| compound | space group | case | theory | result | observed |
|---|---|---|---|---|---|
| Ag2HgSiSTe3 | Cm | - | r2SCAN | length of lattice vector a 9.060 angstrom; cell parameter along the b axis 8.688 angstrom; lattice parameter c 7.403 angstrom; crystallographic density Dx 6.075 g/cm3; mean nearest-neighbor separation 2.461 angstrom; cell angle beta (conventional cell) 126.3 ° | - |
| Tl2CuCl2Br2 | I4/mmm | -1% (110) biaxial strain | r2SCAN | length of lattice vector a 4.849 angstrom; lattice parameter c 16.10 angstrom; crystallographic density Dx 6.169 g/cm3; mean nearest-neighbor separation 2.701 angstrom; smallest first-neighbour distance of copper 2.424 angstrom; longest Cu–X distance (X = first-shell neighbor) 2.566 angstrom | - |
| LiVPtZn | F-43m | - | HSE06 | length of lattice vector a 5.967 angstrom; crystallographic density Dx 9.954 g/cm3; mean nearest-neighbor separation 2.584 angstrom | - |
| Sc2Ge3 | Immm | - | r2SCAN | length of lattice vector a 3.843 angstrom; cell parameter along the b axis 6.286 angstrom; lattice parameter c 7.829 angstrom; crystallographic density Dx 5.405 g/cm3; mean nearest-neighbor separation 2.681 angstrom | - |
| Na3Mn2BiO6 | C2 | +0.75% biaxial strain in the (001) plane | r2SCAN | length of lattice vector a 5.840 angstrom; cell parameter along the b axis 9.399 angstrom; lattice parameter c 5.816 angstrom; crystallographic density Dx 5.431 g/cm3; mean nearest-neighbor separation 2.069 angstrom; smallest first-neighbour distance of oxygen 1.934 angstrom | - |
| HfTa3Mo4 | P4/mmm | - | r2SCAN | length of lattice vector a 4.577 angstrom; lattice parameter c 6.491 angstrom; crystallographic density Dx 13.49 g/cm3; mean nearest-neighbor separation 2.797 angstrom | - |
| CS14 | R-3m | +3% (0001) biaxial strain | HSE06+D3 | length of lattice vector a 11.38 angstrom; lattice parameter c 11.68 angstrom; crystallographic density Dx 1.753 g/cm3; mean nearest-neighbor separation 1.939 angstrom; smallest first-neighbour distance of carbon 1.542 angstrom; longest C–X distance (X = first-shell neighbor) 1.542 angstrom | unstrained CS14 (rhombohedral, R-3m): a = 10.668, c = 11.551 Å (single crystal, X-ray diffraction) |
| SrCa3Po4 | Pm-3m | - | HSE06 | length of lattice vector a 6.630 angstrom; crystallographic density Dx 5.946 g/cm3; mean nearest-neighbor separation 3.315 angstrom; smallest first-neighbour distance of polonium 3.315 angstrom; longest Po–X distance (X = first-shell neighbor) 3.315 angstrom | - |